Computed values

Crystal	Case	Method	Remark	Result
amorphous HfO2 (6.7 OH·nm⁻²) following chemisorption of Ru(chd)(CO)3 as Ru(chd)(CO)2* + CO	reaction Ru(chd)(CO)2* + H2 → RuH(CO)2(chd·H)* (and then RuC8H10O2 leaves to the gas), supercell area 1.19 nm², p_gas = 10 Pa	transition-state theory on HSE06-D3(BJ)//r2SCAN+rVV10	not checked against measurements; a higher saddle may lie on the way; a lower path may exist; one patch of a glass that a learned potential made	log k (base 10, k in s⁻¹) for the surface reaction from the adsorbed state at 250 °C 4.4
bare Ru(0001)	reaction Hf(NMe2)4 → C8H23HfN4* + H* (by C-H scission; Hf(NMe2)4 = tetrakis(dimethylamido)hafnium) at a full inhibitor layer of octylphosphonic acid (bound by OctPO3H2 → PC8H18O3* + ½ H2; 5.7 per nm²), 1.57 nm² cell, gas at 10 Pa	transition-state theory on optB88-vdW//r2SCAN+rVV10	not checked against measurements; a structure isn't fully relaxed; a surface atom is drawn up, over an unknown barrier; from a constrained structure, not a true saddle; with estimated vibrations	log k (base 10, k in s⁻¹) for the surface reaction from the adsorbed state at 250 °C -82.0
non-crystalline SiO2 with 4.1 surface OH groups per square nanometer	reaction [C7H5O2]* + MoCl5 → Cl* + [C7H5O2]MoCl4 at a full inhibitor layer of benzoic acid (bound by PhCOOH + OH* → C7H5O2* + H2O; 3.4 per nm²), less one molecule per cell,, supercell area 1.45 nm², p_gas = 10 Pa	transition-state theory on optB88-vdW//r2SCAN+rVV10	not checked against measurements; one patch of a glass that a learned potential made; the slab has a lower form; with estimated vibrations	log k (base 10, k in s⁻¹) for the surface reaction from the adsorbed state at 400 °C -2.9
pristine Cu(111)	reaction Si(OH)(OtBu)3 → C12H27O4Si* + H* (by C-H scission; Si(OH)(OtBu)3 = tris(tert-butoxy)(hydroxy)silane), supercell area 1.48 nm², p_gas = 10 Pa	transition-state theory on optB88-vdW//r2SCAN+rVV10	r2SCAN+rVV10 missed its lab check on sticking probabilities; with estimated vibrations	log k (base 10, k in s⁻¹) for the surface reaction from the adsorbed state at 250 °C -1.5
pristine W(110)	reaction ZrCp(NMe2)3 → Zr(C5H5)(NMe2)2* + NMe2* (ZrCp(NMe2)3 = (cyclopentadienyl)tris(dimethylamido)zirconium) at a full inhibitor layer of (dimethylamino)trimethylsilane (bound by SiMe3(NMe2) → SiC5H14N* + ½ H2; 2.0 per nm²), supercell area 1.48 nm², p_gas = 10 Pa	transition-state theory on optB88-vdW//r2SCAN+rVV10	not checked against measurements; an unconfirmed saddle; the inhibitors move aside, over an unknown barrier; with estimated vibrations	log k (base 10, k in s⁻¹) for the surface reaction from the adsorbed state at 250 °C -18.8
bare TiN(100)	reaction [C5H4N]* + Mo(CO)6 → [C5H4N]Mo(CO)5* + CO at a full inhibitor layer of pyridine (bound by pyridine → C5H4N* + ½ H2; 4.5 per nm²), 1.78 nm² cell, gas at 10 Pa	transition-state theory on optB88-vdW//r2SCAN+rVV10	not checked against measurements; from a constrained structure, not a true saddle; its electronic state is in doubt; with estimated vibrations	log k (base 10, k in s⁻¹) for the surface reaction from the adsorbed state at 250 °C -42.6